Calculated properties

r2SCAN molecular dynamics predicts that the recoil ejection of SiBr from the surface of initially bare Si(100), with buckled dimers (p(2×2)), then modified (added Br: 5.1 per nm²) (kick along the outward normal to the group SiBr as a whole, which has 3 Si-Si bonds to the surface and whose Si lies 2.10 Å below the highest atom, 1.18 nm² cell at 0 K, one trajectory after a recoil of 17.2 eV) has a potential energy change ΔV at 9.43 fs along the trajectory of 0.92 eV, a potential energy change ΔV at 19.32 fs along the trajectory of 2.71 eV, a potential energy change ΔV at 29.53 fs along the trajectory of 4.40 eV, a potential energy change ΔV at 40.14 fs along the trajectory of 5.36 eV, a potential energy change ΔV at 53.14 fs along the trajectory of 6.37 eV and a potential energy change ΔV at 64.96 fs along the trajectory of 7.27 eV.
ωB97X-D3(BJ) gives the reactant complex of the gas-phase protolysis MnCp2 + CH3CH2OH → Mn(CH3CH2O)Cp + CpH (sextet) a Hirshfeld charge of the first reactant fragment of -0.17 e and a net spin population (α − β) on the first reactant moiety of 4.94.
transition-state theory with Eckart tunneling on PBE0-D3(BJ)//ωB97X-D3(BJ) gives the protonolysis reaction ZrCl₄ + CH₃C(O)OH → Zr(CH₃C(O)O)Cl₃ + HCl in the gas phase (remark: the same calculation in ωB97M-V missed its lab check on rates) a log₁₀ of the second-order rate constant (cm³ molecule⁻¹ s⁻¹) in the infinite-pressure limit at 100 °C of -14.9, a log₁₀ of the second-order rate constant (cm³ molecule⁻¹ s⁻¹) in the infinite-pressure limit at 200 °C of -14.8, a log₁₀ of the second-order rate constant (cm³ molecule⁻¹ s⁻¹) in the infinite-pressure limit at 300 °C of -14.7 and a log₁₀ of the second-order rate constant (cm³ molecule⁻¹ s⁻¹) in the infinite-pressure limit at 400 °C of -14.6.
harmonic transition-state theory on optB88-vdW//rev-vdW-DF2 gives SiH₂Br₂* dissociation to SiH₂Br* and Br* on C54-phase TiSi₂(131) with mixed Si/Ti termination (indexed with a < b < c) (remark: the same calculation in rev-vdW-DF2 missed its lab check on barriers; it probably has a faster way to split) a 300 °C reverse rate constant per site at unit coverages, log10(k/s⁻¹) of 1.8 and a log10 γ at 300 °C, γ = reaction probability per gas-surface collision of 0.0.
G0W0@ωB97X-D3(BJ)//ωB97X-D3(BJ) predicts that gaseous W(CO)5(py) (name: pentacarbonyl(pyridine)tungsten) (remark: not checked against measurements) has an electron binding energy of occupied level 25, numbered downward from the highest with degenerate levels taken together of 25.2 eV, an electron binding energy of occupied level 26, numbered downward from the highest with degenerate levels taken together of 26.2 eV, an electron binding energy of occupied level 27, numbered downward from the highest with degenerate levels taken together of 30.2 eV, an electron binding energy of occupied level 28, numbered downward from the highest with degenerate levels taken together of 33.0 eV and an electron binding energy of occupied level 29, numbered downward from the highest with degenerate levels taken together of 34.0 eV.
PBEsol on rescaled r2SCAN geometries gives a pair of substitutional titanium (replacing rhodium) and interstitial carbon atoms in cubic Rh (Fm-3m, #225) (cell with 108 lattice sites, defect–defect distance 3.36 Å, 3 bridging host atoms, C 6-fold coordinated to Rh) (remark: not checked against measurements) an E_b (positive if bound) of 0.103 eV.
DFT-r2SCAN predicts that a self-supporting film (orientation (010), thickness 3 nm) of orthorhombic NiSi (Pnma, #62) (18 atomic layers thick, top surface covered by an ordered hydrogen overlayer at 3.5 atoms nm⁻², T = 300 K, current ∥ [100], from atomic-sphere projections) has a G_layer/G_total (ballistic, layer 18 from the top, Ni/Si) of 7.4 %.
r2SCAN+rVV10 gives the band of the bend of CH bonded to two C and Ru (the 3rd highest in wavenumber of 7 such; 2 modes per cell) at the reacting site after the step RuCp2 → Ru(C5H5)* + C5H5* on p(2×2)-O on Ru(0001) at a quarter monolayer in hcp hollows (in-plane cell area of 1.0 nm²) (remark: such values missed their lab check in r2SCAN+rVV10; the product may have lower forms) a min. harmonic freq. in the band of 1244 1/cm and a harmonic frequency ω of the band's highest-frequency mode of 1272 1/cm.
DFT-r2SCAN predicts that a F_O-Hf_Si pair in quartz (SiO₂) (P3₂21, #154) (overall spin moment 0 μB when the defect charge is +1, 1 μB when it is 0, metastable arrangement when it is +1) (remark: it has rearranged away from the named sites; one charge is never the lowest (negative U); such energies were too low in their lab check) has a vertical excitation energy from the defect level to the CBM, initial charge state 0 of 5.63 eV and a vertical photoluminescence energy for hole capture at charge 0 of 0.98 eV.
PBEsol on HSE06 geometries gives a C_O-Sc_Hf pair in orthorhombic HfO₂ (Pca2₁, #29) (charge 0, spin 1/2, on the O site with 3 Hf at a mean 2.10 Å, about C1 symmetry, nucleus: Hf with 6 O at 2.08 to 2.31 Å and 1 C at 2.35 Å, 2.35 Å from the atom with the most spin) (remark: this charge is never the stable one; the electron may be partly the host's own) a ∫(ρ↑ − ρ↓) dV over the atom's Voronoi cell of 0.066 electrons.
DFT-HSE06 predicts that an O vacancy near the interface of SiO2 on Si0.75Ge0.25(001) strained to Si (0.9 Å into the Si0.75Ge0.25 from interface 1, total charge 0, reaction: Si-Si + H2O → Si-OH + H-Si) (remark: one path at one site in one model; the bonds that change differ from those named; not checked against measurements) has a reverse barrier of 1.42 eV.
DFT-r2SCAN predicts that a single SiSe sheet adopting the SnS crystal structure (zero polar displacement, clamped to the polar-phase cell) (remark: not checked against measurements; the gap closes away from the polar form, so it's sensitive to the k-mesh; the gap closes, so it's sensitive to the k-mesh) has an energy relative to the polar phase of 1246.64 meV per 4-atom cell.
rev-vdW-DF2 on r2SCAN+rVV10 geometries gives the reaction Ge-S + H2 → Ge-H + H-S of one molecule with one Ge-S bond in amorphous-phase GeS₂ (one representative site, d(Ge–S) = 2.26 Å, ∠Ge–S–Ge = 83°, attacked Ge bound to 4 S, leaving S to 2 Ge) (remark: not checked against measurements; a learned potential made the glass) a reactant complex energy with respect to the isolated molecule and the empty glass of -0.05 eV.
DFT-r2SCAN predicts that an H atom (of a hydroxyl; nearest O at 0.976 and 1.80 Å; its O has In at 2.12 Å (which has 6 O), In at 2.26 Å (6 O)) at interstitial H (charge +1; as a hydroxyl; nearest metals Ga at 2.5 Å, In at 2.6 Å, In at 2.7 Å, In at 2.8 Å and In at 2.8 Å) in amorphous In-Ga-Zn oxide (In:Ga:Zn = 3:2:1) (remark: such values missed their lab check, which had only other elements; a learned potential made the glass) has a ²H C_Q of 0.253 MHz and an electric field gradient asymmetry parameter of 0.01.
LDA on r2SCAN+rVV10 geometries gives a T-phase (P4mm) PbTiO₃ (001) layer between two grounded Au (001) contacts (17 cation planes thick, PbO-terminated, fcc Au electrodes strained to the film, abrupt single-domain model) (remark: the same calculation in r2SCAN+rVV10 missed its lab check; the electrode is strained by up to 5.7%; a band edge may be pinned at the Fermi level; includes any change in the interface's bonding) an n-type Schottky barrier for P away from the electrode relative to P toward it of 1.01 eV.
optB88-vdW//rev-vdW-DF2 gives the reaction Mo((CH3)3CN)Cl2* → Mo((CH3)3CN)Cl* + Cl* on Mo(110) (remark: this method puts whole depositions too far uphill; a bond is so stretched that an adsorbate may be little more than its pieces) a Δ_rE for separately adsorbed species of -0.73 eV.
DFT-r2SCAN gives As on Ga's site with added H near the interface of Al2O3 on cation-terminated In0.5Ga0.5As(001) (0.6 Å below interface 1 on the In₀.₅Ga₀.₅As side, top Al₂O₃/cation-terminated In₀.₅Ga₀.₅As(001) interface) (remark: one site in one model; one charge is only metastable; the passivant doesn't stay bonded at the defect; includes a wider rearrangement of the stack; the same calculation in HSE06 missed its lab check) a +3/+1 trap level above the In₀.₅Ga₀.₅As valence band edge of -0.36 eV, a +2/+1 trap level above the In₀.₅Ga₀.₅As valence band edge of -0.77 eV and a +1/0 trap level above the In₀.₅Ga₀.₅As valence band edge of 0.73 eV.
PBEsol on HSE06 geometries predicts that a Cl_O-V_O pair in monoclinic ZrO₂ (charge +2, spin 1/2, on the O site with 3 Zr at a mean 2.09 Å and the O site with 3 Zr at a mean 2.09 Å, about C1 symmetry, nucleus: Zr with 6 O at 2.05 to 2.27 Å, with the most spin) (remark: hardly checked against measurements for such a metal; the orbital term is left out, and may be large; the isotropic part lacks core polarization) has a b(⁹¹Zr) (axial hf coupling, A∥ = a + 2b) of -12.5 MHz.
DFT-r2SCAN gives an O atom (bonded to 2 Ga and 1 Zn; 2.92 Å from the defect) at an O vacancy with one H 2.9 Å away (charge -1; as H on metal; the missing O was bonded to 3 Ga; the metals nearest to the vacant site are Ga at 1.6 Å, Ga at 1.6 Å, Ga at 2.1 Å, Ga at 3.4 Å and Ga at 3.4 Å) in a-Ga-Zn-O (cation ratio Ga:Zn = 5:1) (remark: not checked against measurements; a learned potential made the glass; metals trap two of the electrons; without the cell's charged background, about 0.2 eV higher per unit of positive charge; with the core hole its sign may differ) an initial-state chemical shift of the O 1s binding energy from its mean in the defect-free film of -0.17 eV and an initial-state contribution to the O 1s binding energy shift, referenced to the same atom with no defect present of -0.34 eV.
PBEsol on HSE06 geometries gives Mo on Al's site in wurtzite AlN (P63mc) (charge +2, spin 1/2, about Cs symmetry, nucleus: Al with 4 N at 1.86 to 1.96 Å, 3.08 Å from the atom with the most spin, mean of 2 alike) an e²qQ/h of ²⁷Al of 9.51 MHz and a ∫(ρ↑ − ρ↓) dV over the atom's Voronoi cell of 0.009 electrons.
optB86b-vdW gives parallel bilayer GaS at the midpoint of the sliding path from AbbA BccB to AbbA CaaC (with +2% biaxial strain applied, stacking notation starts at the bottom, capitals mark anions) (remark: not checked against measurements) an E_rel (reference: AbbA BccB stacking) of 15.36 meV per unit cell and an interlayer spacing d (between the facing atomic planes) of 3.208 angstrom.
HSE06 on r2SCAN geometries predicts that a Ga atom (bonded to 4 O; 3.75 Å from the defect) at an O vacancy holding one H (charge -1; as H on metal; the missing O was bonded to 1 In, 1 Ga and 1 Zn; nearest metals Ga at 1.5 Å, Zn at 1.9 Å, In at 2.0 Å, Zn at 3.4 Å and Zn at 3.7 Å) in amorphous mixed oxide of indium, gallium and zinc in the atomic proportions 2:1:2 (remark: such values missed their lab check; a learned potential made the glass; it may ionize in a larger cell; metals trap two of the electrons, and in HSE06 such forms are almost never as stable as charge +1) has a C_Q (e²qQ/h) of ⁷¹Ga of -21.1 MHz.
harmonic transition-state theory on rev-vdW-DF2 predicts that the reaction Ir(cod)(Cp)* → Ir(Cp)* + cod* on Ir(211) precovered with 7.7 NH per nm² (1.82 nm² cell, cod: 1,5-cyclooctadiene) (remark: this method missed its lab check on clean surfaces' barriers; an adsorbate's ring lies on the surface, and has nearly left its metal; DFT didn't follow the whole path; may be too fast, as any rise to the separated fragments isn't counted) has a log10 of the forward rate constant in s⁻¹ at 200 °C of -10.2, a log10 of the forward rate constant in s⁻¹ at 300 °C of -5.7 and a log10 of the forward rate constant in s⁻¹ at 400 °C of -2.5.
r2SCAN on HSE06 geometries gives an Y_Hf center in HfZrO₄ (Pc, #7) (polar orthorhombic phase, Hf and Zr in alternate (001) planes, charge 0, spin 1/2, about C1 symmetry, nucleus: Hf with 7 O at 2.02 to 2.22 Å, 2.21 Å from the atom with the most spin) (remark: a lower, rearranged state exists; the defect's images may have set the spin's place; the isotropic part lacks core polarization) a ¹⁷⁷Hf Fermi contact hyperfine interaction of -20.3 MHz and an axial part (A∥ − A_iso)/2 of the ¹⁷⁷Hf hyperfine tensor of -0.66 MHz.